Calculated properties

Ti₃Cu₂O₈ (C2/m, No. 12); Boltzmann equation in r2SCAN+U (remark: without scattering by spins); ratio of the lattice thermal conductivity in r2SCAN+U at 300 K in the best direction to that in the worst: 1.5; lattice thermal conductivity in r2SCAN+U at 300 K in the worst direction: 2.98 W/(m K); mean lattice thermal conductivity at 300 K by the Boltzmann equation in r2SCAN+U: 3.77 W/(m K)
VTi₂O₄ (Fdd2, No. 43); Boltzmann equation in r2SCAN+U (remark: without scattering by spins); ratio of the lattice thermal conductivity in r2SCAN+U at 300 K in the best direction to that in the worst: 1.5; lattice thermal conductivity in r2SCAN+U at 300 K in the worst direction: 8.41 W/(m K); mean lattice thermal conductivity at 300 K by the Boltzmann equation in r2SCAN+U: 10.31 W/(m K)